Computed values

AlBN₂(010) surface (No. 7) (16.9 Å slab) was studied in HSE, where its computed band gap Eg equals 4.0 eV. Au₃Ba₆Sb₂As (No. 71) was studied in PBE0-1/3, where its computed band gap Eg equals 1.8 eV. The (001) surface of Y₂PdGe (yttrium palladium germanide) (No. 11) (14.5 Å slab) was studied in r²SCAN, where its computed band gap Eg equals 0.0 eV. Within PBEsol+SOC, the (001) surface of SrPo (Fm-3m) (10.1 Å film) is found to have a computed band gap Eg of 1.0 eV. Within WC, the (100) surface of RbLi₂F₃ (rubidium lithium fluoride) (No. 139) (3.8 Å slab) (remark: doubtful) is found to have a computed band gap Eg of 6.5 eV. intermetallic V₃Mo (No. 63) was studied in vdW-DF3-opt2, where its computed band gap Eg equals 0.0 eV. intermetallic Ir₅Rh₄(001) surface (No. 139) (7.6 Å slab) was studied in HSEsol, where its computed band gap Eg equals 0.0 eV. The (11-20) surface of KPF6 (R-3) (11.0 Å film) was studied in HSE12s, where its computed band gap Eg equals 10.4 eV. The (110) surface of SnGe4 (I41/a) (9.8 Å film, hydrogen-capped) was studied in r²SCAN, where its computed band gap Eg equals 1.4 eV. The (010) surface of Ag3GaAl2 (Pmmn) (8.7 Å film) was studied in r²SCAN, where its computed band gap Eg equals 0.0 eV. Within r²SCAN, HfIn₂Cl₂Br₄(110) surface (No. 12) (11.7 Å slab) is found to have a computed band gap Eg of 2.8 eV. Within r²SCAN+SOC, the (010) surface of Rb2WF4Cl2 (C2/m) (12.3 Å film) is found to have a computed band gap Eg of 0.1 eV. A two-dimensional structure of cobaltic chloride (No. 162) (3-layer) was studied in HISS, where its computed band gap Eg equals 4.0 eV. The (101) surface of Mg3Au2In (P4/mmm) (9.5 Å film) was studied in LDA, where its computed band gap Eg equals 0.0 eV. Within r²SCAN, ordered Sc₂S₀.₅Te₂.₅(010) surface (No. 12) (7.8 Å slab) is found to have a computed band gap Eg of 0.4 eV. Within vdW-DF, intermetallic Co₄NiCu (No. 156) is found to have a computed band gap Eg of 0.0 eV. MgK₂GeS₄(100) surface (No. 121) (11.4 Å slab) was studied in HSE, where its computed band gap Eg equals 4.1 eV. The (101̄0) surface of Fe₂Co₃Ge (iron cobalt germanide) (No. 164) (13.8 Å slab) was studied in LDA, where its computed band gap Eg equals 0.0 eV. Within HSE, the (010) surface of InBiS₂ (indium bismuth sulfide) (No. 11) (11.1 Å slab) is found to have a computed band gap Eg of 0.9 eV. Within HSE, a (100) film of VTaC2 (about 13 Å thick, with W for the outermost V) is found to have a computed band gap Eg of 0.0 eV. Within TPSSh, Sr₂CaGa₂P₄ (strontium calcium gallium phosphide) (No. 1) is found to have a computed band gap Eg of 1.6 eV. Within HISS, the (101̄0) surface of CaSb (calcium antimonide) (No. 194) (12.3 Å slab) is found to have a computed band gap Eg of 0.0 eV. Within HSE, the (10-10) surface of LuCuAl (P-62m) (12.1 Å film) is found to have a computed band gap Eg of 0.0 eV. The (100) surface of Ba2SnBi2 (P4/mbm) (16.8 Å film) was studied in GGA-PBEsol, where its computed band gap Eg equals 0.0 eV.